DFT results

Ca₂MgAuN in P4/mmm, tetragonal, using the Ca₂MgZnN cell parameters
functional: AM05
near-Fermi-level density of states (DOS, window half-width ≈ 0.2 eV): 0.550 states/eV per atom

ordered In₀.₅Ga₀.₅Bi in C2/m, monoclinic
functional: HSE
near-Fermi-level density of states (DOS, window half-width ≈ 0.2 eV): 0.278 states/eV per atom

La₂CoAg in P2₁/m, monoclinic, ε_[010] = +1.5%, uniaxial
functional: MS-PBEl
near-Fermi-level density of states (DOS, window half-width ≈ 0.2 eV): 0.703 states/eV per atom

Ag₅Au₂ in C2/m, monoclinic, (100) biaxial strain, ε = +2%
functional: GGA-PBEsol
near-Fermi-level density of states (DOS, window half-width ≈ 0.2 eV): 0.263 states/eV per atom
energy relative to the unstrained structure: 4.794 meV per atom
average in-plane stress (tensile positive): 2.346 GPa

Pb2FeNbO6 in Fm-3m
functional: GGA-PBEsol
remark: not the ground state
near-Fermi-level density of states (DOS, window half-width ≈ 0.2 eV): 0.200 states/eV per atom
electron spin polarization in an energy window around EF: 12.45 %
maximum atom-resolved spin moment: 3.894 μ_B
lab value: PbFe0.5Nb0.5O3 (alloy, rhombohedral perovskite, R3): ordered moment = 0.8 μB (polycrystal, for Fe, 77 K, neutron diffraction)

Fe4Co2SiGe in P-4m2
functional: r²SCAN
near-Fermi-level density of states (DOS, window half-width ≈ 0.2 eV): 0.604 states/eV per atom
electron spin polarization in an energy window around EF: -28.07 %
maximum atom-resolved spin moment: 2.826 μ_B

Sr₂AuGa in Amm2, orthorhombic
functional: GGA-PBEsol
near-Fermi-level density of states (DOS, window half-width ≈ 0.2 eV): 0.801 states/eV per atom
average Fermi velocity: 3.859 10⁵ m/s
Hill-averaged shear modulus GH: 11.87 GPa
Young's modulus (Voigt–Reuss–Hill average): 31.96 GPa
Poisson's ratio (Hill): 0.347
polycrystalline longitudinal sound velocity: 2.850 km/s

Ba2RuMgN in P4/mmm
functional: r2SCAN+SOC
near-Fermi-level density of states (DOS, window half-width ≈ 0.2 eV): 0.558 states/eV per atom

B4N2PSb in R3m
functional: vdW-DF-C09
near-Fermi-level density of states (DOS, window half-width ≈ 0.2 eV): 0.152 states/eV per atom

TaTi₂S₂Se₄ in Cm, monoclinic, (001) biaxial strain, ε = -1.5%
functional: vdW-DF-cx
near-Fermi-level density of states (DOS, window half-width ≈ 0.2 eV): 0.434 states/eV per atom

Nb₅Ir in Cmmm, orthorhombic, at 12 GPa
functional: MS-B86bl
near-Fermi-level density of states (DOS, window half-width ≈ 0.2 eV): 0.551 states/eV per atom

Hf3GaC in Pm-3m
functional: r²SCAN
near-Fermi-level density of states (DOS, window half-width ≈ 0.2 eV): 0.434 states/eV per atom
Hill-averaged shear modulus GH: 80.75 GPa
Young's modulus (Voigt–Reuss–Hill average): 206.7 GPa
single-crystal elastic constant C12: 79.38 GPa
single-crystal elastic constant C44: 63.28 GPa
Poisson's ratio (Hill): 0.280

LaAlO in P4/nmm, tetragonal
functional: HSE
near-Fermi-level density of states (DOS, window half-width ≈ 0.2 eV): 0.384 states/eV per atom

NbO₂ (niobium(IV) oxide) in I4₁/amd, tetragonal, (001) plane strained biaxially by +3%, remaining dimensions unchanged
functional: r²SCAN
near-Fermi-level density of states (DOS, window half-width ≈ 0.2 eV): 0.317 states/eV per atom
energy relative to the unstrained structure: 42.47 meV per atom
average in-plane stress (tensile positive): 17.79 GPa

Pd₅S in C2/m, monoclinic
functional: optB86b-vdW
near-Fermi-level density of states (DOS, window half-width ≈ 0.2 eV): 0.820 states/eV per atom

WC₂ in R-3m, rhombohedral, using the WB₂ cell parameters
functional: r2SCAN+SOC
near-Fermi-level density of states (DOS, window half-width ≈ 0.2 eV): 0.328 states/eV per atom
average Fermi velocity: 7.422 10⁵ m/s